DFT results

compound; system; method; remark; E(solute at its most stable site on either fracture surface) − E(solute on a substitutional site in bulk Mo) [eV]
bcc Mo Σ5 (210)[001] symmetrical tilt grain boundary with Na impurity; one solute atom per 0.89 nm²; DFT (r2SCAN); not checked against measurements; -4.48